- Cu3Pt (space group Pm-3m), Rh substituting for Cu, 1 in 24: DFT-r2SCAN (remark: doubtful: it includes the strain energy of another functional's geometry) energy of substitution 0.70 eV
- TiZr3N4 (space group P4/mmm), C(N) center (next to 1 Ti and 5 Zr), 1 in 16: DFT-PBEsol energy of substitution 1.88 eV
- Mo2SSeTe2 (space group P3m1), Bi(Mo) center (next to 6 Te), 1 in 8: DFT (LDA) energy of substitution 3.96 eV
- Zr3HfO8 (space group I-42m), Ta(Zr) center (site 1 of 2), 1 in 12: DFT-PBEsol energy of substitution 3.37 eV
- BaCu2As2 (space group I4/mmm), Sn substituting for As, 1 in 10: DFT-r2SCAN energy of substitution 0.71 eV
- CaPd5Se (space group P4/mmm), Zn(Ca) center, 1 in 4: PET-OMat-S (machine-learned potential) energy of substitution 1.00 eV
- CdZnGeSiO6 (space group R3), Al(Cd) center, 1 in 4: DFT-r2SCAN energy of substitution -1.33 eV
- Zn2Mg3O5 (space group I4/mmm), Bi(Mg) center (site 1 of 2), 1 in 15: DFT-r2SCAN energy of substitution 8.12 eV
- SnCu4P10 (space group R3m), O(P) center (site 1 of 4), 1 in 20: MACE-MPA-0 (machine-learned potential) energy of substitution -1.13 eV
- Pd5Ti3 (space group P4/mmm), Au(Pd) center (next to 5 Pd and 5 Ti), 1 in 20: PW91 (remark: doubtful: it includes the strain energy of another functional's geometry) energy of substitution 0.12 eV
- BiTe (space group P-3m1), P substituting for Te (site 2 of 3), 1 in 18: DFT (LDA) (remark: doubtful) energy of substitution 1.20 eV
- SnPb (space group R-3m), Ag(Pb) center, 1 in 16: DFT-PBEsol energy of substitution 0.00 eV
- TlNaO2 (space group R-3m), Cl(O) center, 1 in 14: WC (remark: doubtful: it includes the strain energy of another functional's geometry) energy of substitution 0.88 eV
- SnSi2Ge3 (space group P3m1), Ga(Sn) center, 1 in 4: DFT-PBE energy of substitution -0.38 eV
- AlN (space group F-43m), S substituting for N, 1 in 27: MACE-MPA-0 (machine-learned potential) energy of substitution 2.37 eV
- D022 TaAl3 (space group I4/mmm), Hf substituting for Ta, 1 in 9: DFT-PBEsol energy of substitution -0.26 eV
- In3Ga4AlP8 (space group Pm), Ru substituting for Ga (site 2 of 4), 1 in 8: SevenNet-0 (machine-learned potential) energy of substitution 0.55 eV
- WN (space group P6_3mc), Sb(W) center, 1 in 18: DFT-PBEsol energy of substitution 1.83 eV
- GaTi2 (space group P6_3/mmc), In(Ga) center, 1 in 12: DFT-PBE (remark: doubtful: it includes the strain energy of another functional's geometry) energy of substitution 1.04 eV
- MnMg (space group Pm-3m), Zn(Mn) center, 1 in 16: DFT-PBEsol energy of substitution -0.70 eV
- rhombohedral Al4C3, P(C) center (5-fold site), 1 in 12: DFT-PBE (remark: doubtful) energy of substitution 1.77 eV
- alpha-AlLiO2, Na(Li) center, 1 in 16: MACE-MPA-0 (machine-learned potential) energy of substitution 1.18 eV
- ZrHf2Se5Te (space group P3m1), Sb(Te) center, 1 in 4: PBE+D3(BJ) energy of substitution 1.27 eV
- TiMoS2Te2 (space group P-6m2), N substituting for S, 1 in 8: SevenNet-0 (machine-learned potential) (remark: doubtful: it includes the strain energy of another functional's geometry) energy of substitution 2.68 eV